Calculated properties

zinc-blende GaP (space group F4̄3m), O–Zn complex (OP–ZnGa), charge -1, spin 1/2, about Cs symmetry, nucleus: P with 4 Ga at 2.36 to 2.37 Å, 6.0 Å from the atom with the most spin, mean of 2 alike | hybrid DFT (HSE06) (remark: this charge is never the stable one; the isotropic part lacks core polarization) | principal ³¹P hyperfine value (smallest in size): 62.0 MHz | principal ³¹P hyperfine value (middle in size): 63.4 MHz | principal ³¹P hyperfine value (largest in size): 77.9 MHz
zinc-blende InP (space group F-43m), N on P's site next to O on P's site, charge 0, spin 1/2, about Cs symmetry, nucleus: P with 4 In at 2.55 to 2.60 Å, 4.44 Å from the atom with the most spin, mean of 2 alike | hybrid DFT (HSE06) (remark: the isotropic part lacks core polarization) | principal ³¹P hyperfine value (smallest in size): 45.2 MHz | principal ³¹P hyperfine value (middle in size): 45.8 MHz | principal ³¹P hyperfine value (largest in size): 57.9 MHz